Simulation summary

Q: What does DFT (r2SCAN) give for Ag5Au6Zn [C2/m, no. 12]?
A: The L* is 93, the CIELAB a* is -6, the b* is 35 and the C* value in CIELAB color space is 35.

Task: estimate the DFT (r2SCAN) result for NbRuPd [C2/m].
Answer: L* 82, CIELAB a* 1, b* 1 and C* value in CIELAB color space 1

Task: estimate the DFT (r2SCAN) result for La2NiPd4Ga3 [P-4m2, no. 115].
Answer: L* 80, CIELAB a* 3, b* 9 and C* value in CIELAB color space 10

Q: What does DFT (r2SCAN) give for BaMgRhZn2 [P4/mmm, no. 123]?
A: The L* is 68, the CIELAB a* is -3, the b* is 3 and the C* value in CIELAB color space is 4.

Task: estimate the DFT (r2SCAN) result for Zr5Ge2As [I4/mcm, no. 140].
Answer: L* 73, CIELAB a* 1, b* 0.00 and C* value in CIELAB color space 1

Task: estimate the DFT (r2SCAN) result for Sr2MgRh4Ge3 [P-4m2].
Answer: L* 78, CIELAB a* 4, b* -2 and C* value in CIELAB color space 5

Task: estimate the DFT (r2SCAN) result for Ta4Mo3Mn [P4/mmm].
Answer: L* 78, CIELAB a* 0.00, b* 0.00 and C* value in CIELAB color space 1

Task: estimate the DFT (r2SCAN) result for La2Ir5Cu5 [Pmmm, no. 47].
Answer: L* 82, CIELAB a* 0.00, b* 6 and C* value in CIELAB color space 6

Q: What does DFT (r2SCAN) give for SrCa2Ag9 [R-3m, no. 166]?
A: The L* is 93, the CIELAB a* is -1, the b* is 6 and the C* value in CIELAB color space is 6.

Task: estimate the DFT (r2SCAN) result for Fe3Rh [P4/mmm, no. 123].
Answer: L* 80, CIELAB a* -2, b* -1 and C* value in CIELAB color space 3

Task: estimate the DFT (r2SCAN) result for TaPd6Sn [P4/mmm, no. 123].
Answer: L* 83, CIELAB a* -5, b* 2 and C* value in CIELAB color space 5

Task: estimate the DFT (r2SCAN) result for Y2FeGaC [P4/mmm, no. 123].
Answer: L* 76, CIELAB a* -1, b* 2 and C* value in CIELAB color space 2